DFT results

When AuKO2 (P2_1/c, No. 14) is calculated with DFT-PBEsol, the mean electron effective mass is 0.81 electron masses.
We ran DFT-PBEsol on a neutral Zn-on-Mg antisite defect (site 1 of 2) in ordered Mg0.75Zn0.25F2 (Cmmm, No. 65) (periodic cell with 24 atoms) and found that its calculated widest gap near the Fermi level is 4.924 eV and its calculated gap between filled and empty levels is 4.924 eV.
When a (110)-oriented B2 IrY surface (4.8 Å thin film) is calculated with DFT-PBEsol, the surface energy is 1.4 J/m².
When a neutral Ni monovacancy in InMnNi2 (Fm-3m, No. 225) (32 atoms per supercell, pure elements as reference) is calculated with DFT-PBE, the formation energy is 0.4 eV.
We ran DFT-PBE on Ga substituting for Ge in ZrGeO4 (I41/a) (1 in 4) and found that its net spin moment of the cell is 1 μB and its largest spin moment on one atom is 0.070 μB.
When a (110)-oriented B1 NY surface (20.8 Å thin film) is calculated with DFT-PBE, the surface energy is 2.1 J/m².
When a (100)-oriented D022 InPd3 surface (4.1 Å thin film) is calculated with DFT-PBE, the density of states within about 0.2 eV of the Fermi level is 0.604 states/eV per atom.
When Sn3Te4Zn (Pm-3m, No. 221) is calculated with PET-MAD-S 1.6 (machine-learned potential), the elastic Debye temperature is 203.0 K.